First-principles data

Ca2Pb4TeSe3S2 (Pmm2) by DFT (PBEsol) → electron effective mass m* 0.20 mₑ
ZnMg4CdO6 (Cm, no. 8) by r2SCAN meta-GGA → electron effective mass m* 0.33 mₑ
NaRhSe2 (R-3m) by SCAN → electron effective mass m* 0.31 mₑ
CsLiCdTe2 (I-4m2) by DFT (PBEsol) → electron effective mass m* 0.17 mₑ